DFT results

When intermetallic BaPd2Ga in R-3m is calculated with HSE06, the formation energy is -0.82 eV/atom.

When C2 Ge5 Ta2 Zr1 in I4/mmm is calculated with HISS (remark: doubtful: the cell and its end members may not have kept one structure), the energy of mixing from Zr3TaC and Ge3TaC in the Pm-3m structure is -175.7 meV/atom.

We ran optPBE-vdW on rubidium indium aluminum sulfide (Rb2InAlS4) in P2/m and found that its formation energy is -1.15 eV/atom.

We ran PBEsol on calcium lutetium nickel arsenide (CaLuNi2As2) in P-3m1 and found that its volume is 17.8 Å³/atom.